First-principles data

compound  system  theory  remark  result
pristine Nb(110)  ordered monolayer of the carboxylic acid C5H10O2 (R-COOH → RCOO* + ½ H2, R = butyl), surface density 3.72 molecules per nm², 2 in each cell  optB88-vdW on rev-vdW-DF2 geometries  this kind of calculation missed its lab check; such changes were mostly too negative; noisy by about 0.05 eV; a carboxylate has bent over, and binds through its carbon too  change in work function on coating -0.98 eV
pristine Al(111)  ordered monolayer of the thiol C12H10S (R-SH → RS* + ½ H2, R = biphenyl-4-yl), surface density 3.63 molecules per nm², 1 in each cell  rev-vdW-DF2  this kind of calculation missed its lab check; such changes were mostly too negative; a thicker slab binds a little more weakly  change in work function on coating -0.59 eV
clean (100) facet of TiN  ordered monolayer of the alcohol C10H5F17O (R-OH → RO* + ½ H2, R = 1H,1H,2H,2H-perfluorodecyl), surface density 3.74 molecules per nm², 2 in each cell  BEEF-vdW on rev-vdW-DF2 geometries  this kind of calculation missed its lab check; such changes were mostly too negative  change in work function on coating 2.07 eV
clean (10-10) facet of AlN  ordered monolayer of the amine C10H6F17N (R-NH2 → RNH2*, R = 1H,1H,2H,2H-perfluorodecyl), surface density 2.59 molecules per nm², 2 in each cell  optB88-vdW on rev-vdW-DF2 geometries  this kind of calculation missed its lab check; such changes were mostly too negative; protons moved, so the layer isn't quite the equation's product  change in work function on coating (the step in the vacuum level, with no band bending) -0.56 eV
bare TiO2(110) in the rutile structure  ordered monolayer of the phosphonic acid C2H7O3P (R-PO(OH)2 → RPO3H* + H*, R = ethyl, H* on a surface anion), surface density 2.61 molecules per nm², 1 in each cell  rev-vdW-DF2  this kind of calculation missed its lab check; sensitive to the slab's thickness; such changes were mostly too negative  change in work function on coating (the step in the vacuum level, with no band bending) -1.46 eV
bare CoSi2(111), ending in a Si-Co-Si trilayer  ordered monolayer of the carboxylic acid C5H10O2 (R-COOH → RCOO* + ½ H2, R = butyl), surface density 5.47 molecules per nm², 2 in each cell  BEEF-vdW on rev-vdW-DF2 geometries  this kind of calculation missed its lab check; such changes were mostly too negative; includes a rearrangement of the surface  change in work function on coating -3.02 eV
diamond(111):H at full coverage (one H per topmost C atom)  ordered monolayer of the alkyne C14H26 (C-H* + R-C≡CH → C-CH=CHR*, R = dodecyl), surface density 4.56 molecules per nm², 1 in each cell  optB88-vdW on rev-vdW-DF2 geometries  this kind of calculation missed its lab check; such changes were mostly too negative  change in work function on coating (the step in the vacuum level, with no band bending) -0.41 eV
clean (100) facet of TiC  ordered monolayer of the amine C8H19N (R-NH2 → RNH2*, R = octyl), surface density 4.29 molecules per nm², 2 in each cell  rev-vdW-DF2  this kind of calculation missed its lab check; such changes were mostly too negative  change in work function on coating -2.17 eV
bare GeO2(110) in the rutile structure  ordered monolayer of the amine C8H19N (R-NH2 → RNH2*, R = octyl), surface density 3.74 molecules per nm², 2 in each cell  r2SCAN+rVV10 on rev-vdW-DF2 geometries  this kind of calculation missed its lab check; sensitive to the slab's thickness; such changes were mostly too negative  change in work function on coating (the step in the vacuum level, with no band bending) -3.31 eV
bare tetragonal SrTiO3(001), TiO2-ended  ordered monolayer of the alcohol C4H10O (R-OH → RO* + H*, R = butyl, H* on a surface anion), surface density 3.3 molecules per nm², 1 in each cell  optB88-vdW on rev-vdW-DF2 geometries  this kind of calculation missed its lab check; such changes were mostly too negative  change in work function on coating (the step in the vacuum level, with no band bending) -0.69 eV
pristine Ni(111)  ordered monolayer of the phosphonic acid C12H27O3P (R-PO(OH)2 → RPO3* + H2, R = dodecyl), surface density 3.85 molecules per nm², 1 in each cell  rev-vdW-DF2  this kind of calculation missed its lab check; such changes were mostly too negative  change in work function on coating -0.72 eV
bare (001)-oriented monoclinic HfO2 surface  ordered monolayer of the sulfonic acid C6H6O3S (R-SO3H → RSO3* + H*, R = phenyl, H* on a surface anion), surface density 3.79 molecules per nm², 2 in each cell  r2SCAN+rVV10 on rev-vdW-DF2 geometries  this kind of calculation missed its lab check; such changes were mostly too negative; the surface may rebuild to a lower form  change in work function on coating (the step in the vacuum level, with no band bending) -1.85 eV
pristine Cu(100)  ordered monolayer of the phosphonic acid C2H7O3P (R-PO(OH)2 → RPO3H* + ½ H2, R = ethyl), surface density 4.51 molecules per nm², 2 in each cell  rev-vdW-DF2  this kind of calculation missed its lab check; such changes were mostly too negative  change in work function on coating -0.98 eV
pristine Au(111)  ordered monolayer of the sulfonic acid C12H26O3S (R-SO3H → RSO3* + ½ H2, R = dodecyl), surface density 3.92 molecules per nm², 2 in each cell  rev-vdW-DF2  this kind of calculation missed its lab check; such changes were mostly too negative; without the herringbone reconstruction  change in work function on coating -0.16 eV
pristine Pt(111)  ordered monolayer of the amine C12H27N (R-NH2 → RNH2*, R = dodecyl), surface density 5 molecules per nm², 1 in each cell  r2SCAN+rVV10 on rev-vdW-DF2 geometries  this kind of calculation missed its lab check; such changes were mostly too negative  change in work function on coating -3.74 eV
bare Ir(111)  ordered monolayer of the alcohol C12H26O (R-OH → RO* + ½ H2, R = dodecyl), 5.24 molecules per nm², 1 per cell  r2SCAN+rVV10 on rev-vdW-DF2 geometries  this kind of calculation missed its lab check; such changes were mostly too negative  change in work function on coating -1.16 eV
clean (10-10) facet of GaN  ordered monolayer of the thiol C6H5F9S (R-SH → RS* + H*, R = 1H,1H,2H,2H-perfluorohexyl, H* on a surface anion), surface density 2.03 molecules per nm², 1 in each cell  BEEF-vdW on rev-vdW-DF2 geometries  this kind of calculation missed its lab check; such changes were mostly too negative  change in work function on coating (the step in the vacuum level, with no band bending) 0.70 eV
clean (110) facet of RuAl  ordered monolayer of the carboxylic acid C12H22O2 (R-COOH → RCOO* + ½ H2, R = undec-10-enyl), surface density 3.99 molecules per nm², 1 in each cell  rev-vdW-DF2  this kind of calculation missed its lab check; r2SCAN+rVV10's magnetism here may be an artefact; such changes were mostly too negative  change in work function on coating -1.16 eV
hydroxylated wurtzite ZnO(0001), with 5.6 bridging OH per nm²  ordered monolayer of the aminosilane C8H21NSi (O-H* + R-SiMe2(NMe2) → O-SiMe2R* + HNMe2, R = butyl), surface density 2.22 molecules per nm², 2 in each cell  BEEF-vdW on rev-vdW-DF2 geometries  this kind of calculation missed its lab check; the polar slab has an unscreened field; such changes were mostly too negative  change in work function on coating (the step in the vacuum level, with no band bending) 0.69 eV
clean α-Al2O3(1-102) surface  ordered monolayer of the carboxylic acid C13H26O2 (R-COOH → RCOO* + H*, R = dodecyl, H* on a surface anion), surface density 2.74 molecules per nm², 2 in each cell  optB88-vdW on rev-vdW-DF2 geometries  this kind of calculation missed its lab check; such changes were mostly too negative  change in work function on coating (the step in the vacuum level, with no band bending) -1.04 eV
α-quartz SiO2(10-10) with 7.6 vicinal silanols per nm²  ordered monolayer of the aminosilane C14H16F17NSi (O-H* + R-SiMe2(NMe2) → O-SiMe2R* + HNMe2, R = 1H,1H,2H,2H-perfluorodecyl), surface density 2.55 molecules per nm², 2 in each cell  BEEF-vdW on rev-vdW-DF2 geometries  this kind of calculation missed its lab check; such changes were mostly too negative  change in work function on coating (the step in the vacuum level, with no band bending) 0.16 eV
bare hexagonal La2O3(0001)  ordered monolayer of the thiol C6H6S (R-SH → RS* + H*, R = phenyl, H* on a surface anion), 2.99 molecules per nm², 2 per cell  optB88-vdW on rev-vdW-DF2 geometries  this kind of calculation missed its lab check; such changes were mostly too negative; includes a rearrangement of the surface  change in work function on coating (the step in the vacuum level, with no band bending) 0.24 eV
pristine Ru(0001)  ordered monolayer of the carboxylic acid C12H22O2 (R-COOH → RCOO* + ½ H2, R = undec-10-enyl), surface density 5.29 molecules per nm², 1 in each cell  rev-vdW-DF2  this kind of calculation missed its lab check; such changes were mostly too negative  change in work function on coating -1.53 eV
pristine Ag(111)  ordered monolayer of the carboxylic acid C3H6O2 (R-COOH → RCOO* + ½ H2, R = ethyl), surface density 4.63 molecules per nm², 1 in each cell  r2SCAN+rVV10 on rev-vdW-DF2 geometries  this kind of calculation missed its lab check; such changes were mostly too negative  change in work function on coating -0.07 eV
clean (110) facet of NiAl  ordered monolayer of the carboxylic acid C12H22O2 (R-COOH → RCOO* + ½ H2, R = undec-10-enyl), surface density 4.33 molecules per nm², 1 in each cell  r2SCAN+rVV10 on rev-vdW-DF2 geometries  this kind of calculation missed its lab check; such changes were mostly too negative  change in work function on coating -1.63 eV
clean (100) facet of ZrN  ordered monolayer of the amine C12H27N (R-NH2 → RNH2*, R = dodecyl), surface density 3.18 molecules per nm², 1 in each cell  r2SCAN+rVV10 on rev-vdW-DF2 geometries  this kind of calculation missed its lab check; such changes were mostly too negative  change in work function on coating -1.06 eV
pristine Ta(110)  ordered monolayer of the carboxylic acid C9H18O2 (R-COOH → RCOO* + ½ H2, R = octyl), surface density 5.21 molecules per nm², 2 in each cell  r2SCAN+rVV10 on rev-vdW-DF2 geometries  this kind of calculation missed its lab check; such changes were mostly too negative; a carboxylate has bent over, and binds through its carbon too  change in work function on coating -1.45 eV
pristine Mo(110)  ordered monolayer of the carboxylic acid C11H5F17O2 (R-COOH → RCOO* + ½ H2, R = 1H,1H,2H,2H-perfluorodecyl), surface density 2.86 molecules per nm², 1 in each cell  rev-vdW-DF2  this kind of calculation missed its lab check; such changes were mostly too negative; a carboxylate has bent over, and binds through its carbon too  change in work function on coating 0.20 eV
clean (111) facet of Cu2O  ordered monolayer of the sulfonic acid C6H6O3S (R-SO3H → RSO3* + H*, R = phenyl, H* on a surface anion), surface density 4.84 molecules per nm², 3 in each cell  BEEF-vdW on rev-vdW-DF2 geometries  this kind of calculation missed its lab check; such changes were mostly too negative; a non-stoichiometric surface may be more stable; not every molecule is bonded to the surface; protons moved, so the layer isn't quite the equation's product; includes a rearrangement of the surface  change in work function on coating (the step in the vacuum level, with no band bending) 0.47 eV
unpassivated θ-TaN(0001), Ta-terminated  ordered monolayer of the carboxylic acid C5H10O2 (R-COOH → RCOO* + ½ H2, R = butyl), surface density 5.38 molecules per nm², 2 in each cell  rev-vdW-DF2  this kind of calculation missed its lab check; such changes were mostly too negative; a carboxylate has bent over, and binds through its carbon too  change in work function on coating -1.70 eV
pristine Co(0001)  ordered monolayer of the thiol C18H38S (R-SH → RS* + ½ H2, R = octadecyl), surface density 3.81 molecules per nm², 1 in each cell  r2SCAN+rVV10 on rev-vdW-DF2 geometries  this kind of calculation missed its lab check; such changes were mostly too negative  change in work function on coating -1.86 eV
bare Ti(0001)  ordered monolayer of the amine C8H19N (R-NH2 → RNH2*, R = octyl), 5.39 molecules per nm², 2 per cell  rev-vdW-DF2  this kind of calculation missed its lab check; r2SCAN+rVV10's magnetism here may be an artefact; such changes were mostly too negative; without spin, though the layer may be magnetic; its size may be too small, as electrons may leak into the layer  change in work function on coating -2.93 eV